Calculated properties

Formula & Symmetry & Theory & Energy of mixing from Rb3KZn2Pb2 and Rb3KZn2Sn2 in the Pm structure [meV/atom] \\
\hline
Rb3KZn2SnPb & Pm & HSE06 hybrid DFT & 0.464 \\